Simulation summary

* C15 NbCo₂: TASK theoretical band gap 0.0 eV [measured: band gap 0 eV (MgCu2 type, a metal, no gap)]
* MgZn₂SSe₂ (P3m1): vdW-DF-cx (remark: doubtful: the gap is so narrow that the bands may be crossed or inverted) theoretical band gap 0.1 eV